Computed values

We ran DFT-HSE06 on Sn on a lattice site complexed with Te on a lattice site in Si-I (in its lowest form at each charge) and found that its ΔE_f (q = +2, E_F = E_VBM) at a hydrostatic volume change ΔV/V_0 = -1.5% is 230 meV, its ΔE_f (q = +2, E_F = E_VBM) at a hydrostatic volume change ΔV/V_0 = +1.5% is -223 meV, its E_f(ε) − E_f(0) for charge state q = +2 with E_F at the VBM, biaxial strain ε = -2% in the (001) plane, most favorable orientation is 568 meV, its E_f(ε) − E_f(0) for charge state q = +2 with E_F at the VBM, biaxial strain ε = +2% in the (001) plane, most favorable orientation is -46 meV, its E_form(ε = -1%) − E_form(ε = 0), uniaxial σ ∥ [110], q = +2, E_F = E_V, lowest-energy orientation is 230 meV and its E_form(ε = +1%) − E_form(ε = 0), uniaxial σ ∥ [110], q = +2, E_F = E_V, lowest-energy orientation is -16 meV.

We ran r²SCAN-D4/SMD//B3LYP-D4 with no outer waters on the aqueous conversion of [La(C6H6O7)(H2O)7]⁺ (capped square antiprismatic, singlet, ligand bound by 2 carboxyl O, protonated at alcohol O and carboxyl O) to [La(C6H6O7)(H2O)6]⁺ (dodecahedral, singlet, ligand bound by 2 carboxyl O, protonated at alcohol O and carboxyl O) (balanced by liquid water; ligand, in any protonation state: citrate) (remark: not checked against measurements) and found that its ΔG° at 25 °C is -11.4 kJ/mol.

When an O atom (bonded to 4 In; 2.96 Å from the defect) at interstitial H (charge +1; as a hydroxyl; nearest metals Zn at 2.5 Å, In at 2.8 Å, In at 2.9 Å, In at 2.9 Å and In at 3.0 Å) in amorphous oxide with a metal composition of In:Ga:Zn = 10:1:1 is calculated with LAK on r²SCAN geometries (remark: such values missed their lab check; a learned potential made the glass), the ¹⁷O quadrupolar coupling constant C_Q is -2.36 MHz.

We ran DD-PBE0 on HSE06 geometries on Ti incorporated on the Hf sublattice complexed with an O monovacancy in orthorhombic HfO2 (Pca2_1, No. 29) (charge -1, spin 1/2, on the O site with 4 Hf at a mean 2.18 Å, about C1 symmetry, nucleus: Hf with 6 O at 2.05 to 2.22 Å, 3.35 Å from the atom with the most spin, mean of 2 alike) (remark: hardly checked against measurements for such a metal; the electron may be partly the host's own; the isotropic part lacks core polarization) and found that its isotropic hyperfine coupling constant of ¹⁷⁷Hf is -20.7 MHz and its dipolar ¹⁷⁷Hf hyperfine coupling constant T (A∥ = a_iso + 2T) is -0.93 MHz.

When the gas-phase dissociation CoCp(C4H6)⁻ (rearranged) → Co(C4H6) + Cp⁻ (ligand: butadiene) is calculated with ωB97M-V//ωB97X-D3(BJ) (remark: not checked against measurements; the double hybrid and the other functionals disagree; a ground state's spin is unsure), the dissociation energy at 0 K is 2.36 eV.

We ran DFT-PBEsol on the band of the antisymmetric Al-O stretch of OH bonded to two Al (one mode per cell) at the reacting site after the step O-H* + O-HfCl3* → (O)2HfCl2* + HCl (earlier: HfCl4 binds at O-H and loses Cl as HCl) on OH-terminated α-Al2O3(0001) with 15.3 bridging OH nm⁻² (1.4 nm² cell) (remark: not checked against measurements; the product may have lower forms; less sure, as it couples to atoms that were held; rough, from few k-points) and found that its infrared intensity per cell, sum of the two in-plane polarizations is 670 km/mol.

When an In atom (bonded to 4 O and 1 H; to 5 O without the defect; 1.91 Å from the defect) at an O vacancy holding one H (charge +1; as H on metal; the missing O was bonded to 1 In and 3 Zn; nearest metals In at 2.0 Å, Zn at 2.1 Å, Zn at 2.3 Å, Zn at 3.1 Å and Zn at 3.2 Å) in amorphous In-Zn oxide (In:Zn = 1:5) is calculated with LAK on r²SCAN geometries (remark: such values missed their lab check, which had only other elements; a learned potential made the glass), the ¹¹⁵In quadrupolar coupling constant C_Q is -188 MHz.

We ran DFT-HSE06 on interstitial hydrogen near the interface between SiO2 and Si(110) (1.3 Å into the amorphous SiO2 from interface 1, bonded to 2 Si at charge +1, bonded to 1 Si at charge -1) (remark: one site in one model; its rebonding leaves an atom further out short of a bond) and found that its integrated spin density in charge state -1 is 0.00 Bohr magnetons, its shortest bond distance from the H atom, to a neighbouring Si, charge state -1 is 1.515 angstrom and its IAO-based partial atomic charge on H at total charge -1 is -0.16 e.

We ran DFT-HSE06 on a Ga vacancy near the interface of Al2O3 on As-terminated In0.5Ga0.5As(001) (5.4 Å into the In0.5Ga0.5As from interface 1, the upper As-terminated (001) face of In0.5Ga0.5As against Al2O3, at a site bonded to 4 As, Fermi level at the VBM of In0.5Ga0.5As, against α-Ga) (remark: one site in one model; not converged with the cell's size; a hybrid's energy for a metal is a doubtful reference; not checked against measurements) and found that its ΔE_f, charge state -1 is 3.49 eV.

We ran r²SCAN-D4/SMD//B3LYP-D4 on oxidation of Si(SiH3)2(OH)-H at its Si-H bond by H2O2 with F⁻ ions in aqueous solution (cluster model of Si) (3 further explicit waters, etchant at 1 mol/L, its parts already together, multistep oxidation) (remark: this method missed its lab check) and found that its Gibbs free energy barrier at 25 °C (largest rise from the reactants or any preceding minimum) is 48.4 kJ/mol and its per-bond log10 TST rate (rate in s⁻¹) for 1 M preassociated etchant at T = 25 °C is 4.3.

We ran DFT-r2SCAN on vacancy-mediated Au diffusion in hexagonal ZrB2 (P6/mmm, No. 191) (on Zr's site, paired with a vacancy of Zr) and found that its q_Bader(Au) at the transition state is -0.46 e, its μ(Au) at the transition state is 0 Bohr magnetons, its transition-state relaxation volume is 4.4 Å³, its minimum Au-B distance at the transition state is 2.30 angstrom and its minimum Au-Zr distance at the transition state is 2.74 angstrom.

When the surface dissociation step C2H5* + * → CH3CH* + H* on Hf/N-terminated HfN(100) is calculated with rev-vdW-DF2 (remark: this method missed its lab check), the intrinsic activation energy of the surface step, from the adsorbed reactant is 1.46 eV.

We ran DD-PBE0 on HSE06 geometries on Be incorporated on the Ga sublattice complexed with Be incorporated on the Ga sublattice in monoclinic Ga2O3 (charge -1, spin 1/2, on the Ga site with 4 O at a mean 1.84 Å and the Ga site with 4 O at a mean 1.84 Å, about Cs symmetry, nucleus: Ga with 6 O at 1.92 to 2.12 Å, 2.12 Å from the atom with the most spin) and found that its local spin population from Voronoi analysis is -0.007 electrons.

When F incorporated on the O sublattice complexed with Zr incorporated on the Y sublattice in cubic Y2O3 (charge -1, spin 1/2, on the Y site with 6 O at a mean 2.28 Å, about C1 symmetry, nucleus: O with 4 Y at 2.22 to 2.30 Å, 4.07 Å from the atom with the most spin) is calculated with DFT-HSE06, the p-orbital spin population in the atom's PAW sphere is 0.015 electrons.

We ran DFT-r2SCAN on an O atom (bonded to 3 In and 1 Ga; 2.69 Å from the defect) at interstitial H (charge +1; as a hydroxyl; nearest metals Ga at 2.4 Å, In at 2.6 Å, In at 2.6 Å, In at 2.7 Å and In at 2.9 Å) in amorphous indium gallium oxide with an atomic In:Ga ratio of 1:1 (remark: not checked against measurements; a learned potential made the glass; without the cell's charged background, about 0.2 eV higher per unit of positive charge; with the core hole its sign may differ) and found that its initial-state ΔBE(O 1s) vs. the O mean in the defect-free film is 0.29 eV and its defect-induced initial-state shift in the O 1s binding energy of the same atom is 0.20 eV.

We ran r²SCAN+rVV10//rev-vdW-DF2 on cyclo[CH(O)CHCHCHCHCH]* → C6H6* + O* on Rh(100) (remark: the same calculation in rev-vdW-DF2 missed its lab check) and found that its intrinsic activation energy of the surface step, from the adsorbed reactant is 0.44 eV.

We ran DFT-HSE06 on P incorporated on the Si sublattice complexed with the O interstitial in β-Si3N4 (P6_3/m, No. 176) (net spin 0 μB at charge +1 and 1 μB at charge 0, in a metastable form at charge 0) (remark: the pair isn't bound at some charges) and found that its configuration coordinate displacement ΔQ for the +1/0 transition is 2.03 amu^½ Å and its largest shift in atomic position between the relaxed +1 and 0 charge states is 0.23 angstrom.

When an In atom (bonded to 4 O at 2.05 to 2.08 Å) in amorphous In-Ga oxide (In:Ga = 2:1) (defect-free, quenched sample 6) is calculated with r²SCAN with semicore states (remark: such values missed their lab check, which had only other elements; a learned potential made the glass), the ¹¹⁵In quadrupolar coupling constant C_Q is 171 MHz.

We ran HSE06 on r²SCAN geometries on B on Ga's site at the Ga core of the 30° Shockley partial in GaSb (F-43m) (Burgers vector 1/6⟨112⟩, line along ⟨110⟩, glide plane (111), core structure: glide set, with its core atoms paired along the line, one defect per 17.3 Å of line) (remark: not checked against measurements; an electronic state is unsure) and found that its most stable charge state at the dislocation core with the Fermi level at mid-gap is 0.00 e and its ground-state charge of the defect in bulk material away from the dislocation, E_F at the middle of the band gap is 0.00 e.

When the reaction Ti(CH3)(NH3)Cp2* → Ti(CH3)Cp2* + NH3* on N/Ti-terminated TiN(100) is calculated with optB88-vdW//rev-vdW-DF2 (remark: the same calculation in rev-vdW-DF2 missed its lab check), the intrinsic activation energy of the surface step, from the adsorbed reactant is 0.33 eV.

We ran LAK with a full core hole on r²SCAN geometries on an O atom (of a hydroxyl; neighbours Zn at 2.07 Å (which has 4 O), In at 2.22 Å (6 O), In at 2.35 Å (6 O); H at 0.974 Å; 0.97 Å from the defect) at interstitial H (charge +1; as a hydroxyl; nearest metals Zn at 2.4 Å, In at 2.5 Å, Zn at 2.5 Å, In at 2.6 Å and Zn at 3.0 Å) in amorphous indium zinc oxide with an atomic In:Zn ratio of 1:3 (1 eV broadening, energy scale calibrated to ZnO's measured peak) (remark: not checked against measurements; a learned potential made the glass) and found that its O K-edge XAS peak cross-section (1st of 3 peaks) is 1.61 Mb, its σ_abs at O K-edge peak 2 of 3 is 0.94 Mb and its photoabsorption cross-section σ at the 3rd of 3 O K-edge peaks is 0.40 Mb.

When magnesium and vanadium co-doped AlN, hexagonal BN-like polymorph with planarity enforced, 25% and 12.5% of cation sites respectively (stress-free, one quasi-random Al30Mg12V6N48 cell) is calculated with HSE06 on r²SCAN+rVV10 geometries (remark: this method missed its lab check), the theoretical band-gap energy (counting any defect levels) is 1.17 eV.

We ran harmonic transition-state theory on r²SCAN+rVV10//rev-vdW-DF2 on the reaction CH3NC(CH3)NCH* → CH2NC(CH3)NCH* + H* on Al/Ru-terminated RuAl(110) (remark: the same calculation in rev-vdW-DF2 missed its lab check on barriers; the slab's lower magnetic state isn't used) and found that its log10(k_f/s⁻¹) at 200 °C is 6.8, its log10(k_f/s⁻¹) at 300 °C is 7.7, its log10(k_f/s⁻¹) at 400 °C is 8.4 and its log10 of the site-normalized backward rate constant in s⁻¹ at unit coverages, 300 °C is 6.0.

We ran r²SCAN with semicore states on a Ga atom (bonded to 5 O at 1.84 to 2.07 Å) in amorphous gallium zinc oxide with an atomic Ga:Zn ratio of 1:1 (defect-free, quenched sample 3) (remark: such values missed their lab check; a learned potential made the glass) and found that its gallium-71 quadrupolar coupling C_Q is 18.2 MHz.